First-principles data

Within r2SCAN meta-GGA, an O atom (bonded to 1 In, 2 Ga and 1 Zn; 3.00 Å from the defect) at interstitial H (charge -1; as H on metal; nearest metals Ga at 1.6 Å, Zn at 3.0 Å, In at 3.0 Å, Zn at 3.1 Å and Ga at 3.2 Å) in a-InGaZnO4 obtained at a quenching rate of 270 K ps⁻¹ (remark: such values missed their lab check; a learned potential made the glass; usually not the lowest form at this charge; includes a lasting rearrangement of the glass) is found to have a ¹⁷O quadrupole coupling C_Q (eQV_zz/h) of -2.44 MHz and an electric field gradient asymmetry parameter of 0.85. Within transition-state theory on optB88-vdW//r2SCAN+rVV10, the reaction [C5H7O2]* + Ru(tmm)(CO)3 → [C5H7O2]Ru(tmm)(CO)2* + CO (Ru(tmm)(CO)3 = tricarbonyl(trimethylenemethane)ruthenium) at a full inhibitor layer of acetylacetone (enol) (bound by Hacac → C5H7O2* + H*; 2.6 per nm²) on clean (001) surface of C54-TiSi2 (1.57 nm² supercell, gas pressure 10 Pa) (remark: not checked against measurements; a higher saddle may lie on the way; from a constrained structure, not a true saddle; the slab has a lower form; with estimated vibrations) is found to have a log10 of the site-normalised net rate (s⁻¹) at 150 °C, parallel reactions not considered of -26.3, a log10 of the site-normalised net rate (s⁻¹) at 250 °C, parallel reactions not considered of -21.7 and a log10 of the site-normalised net rate (s⁻¹) at 350 °C, parallel reactions not considered of -18.6. gaseous AuCl2 (name: gold dichloride) was studied in PBE0-D3(BJ)//ωB97X-D3(BJ) (remark: not checked against measurements), where its vertical ionization potential equals 10.71 eV, its electron affinity at the fixed neutral geometry equals 4.16 eV, its adiabatic electron affinity equals 4.24 eV and its first VDE of the corresponding monoanion equals 4.43 eV. Within rev-vdW-DF2, Al(NMe2)3 adsorbed on bare Ru(0001) (coverage 0.99 per nm², intact) is found to have a shortest Al_ads–Ru_surf bond distance of 2.59 Å. Within ωB97M-V//ωB97X-D3(BJ), the gas-phase fragmentation of precursor ion Si2H5Cl⁺ to product ion SiH2Cl⁺ and neutral SiH3 (parent molecule: chlorodisilane) (remark: not checked against measurements) is found to have an energy of dissociation at 0 K of 1.49 eV. Within r2SCAN+rVV10//rev-vdW-DF2, the surface step CuI* + B* → Cu* + BI* on the Cu(111) surface (remark: this method puts whole depositions too far uphill) is found to have a reaction energy at infinite separation of the adsorbed species of 0.02 eV. the gas-phase reaction MoCl5 + cyclo[NHSiH2NHSiH2] → Mo(cyclo[NSiH2NHSiH2])Cl4 + HCl (second reactant: a molecular model of a silazane ring of two Si; surface modeled: silicon nitride) was studied in ωB97X-D3(BJ), where its length of the newly formed Mo–N bond in the first product equals 1.81 Å, its first-product Mayer bond order for the newly created Mo–N bond equals 1.24, its Mo Hirshfeld charge (first product) equals 0.71 e, its H–Cl internuclear separation for the new bond in the second-listed product equals 1.28 Å and its H–Cl Mayer bond order in the second product (new bond) equals 0.99. Within r2SCAN meta-GGA, Mn substituting for Co at the coincidence interface of Si-terminated CoSi2(111) with β-Si3N4(0001) (substitutional at the Co site under greatest compression, 0.49 nm² per solute, 4:1 supercell matching, rotation 0°, in-plane strain in Si3N4 of -1.2% and -1.2%) (remark: not checked against measurements; an idealized interface, with no sites tried inside the Si3N4) is found to have a solute segregation energy, referenced to a substitutional site in bulk CoSi2 (negative values favour segregation) of -0.17 eV.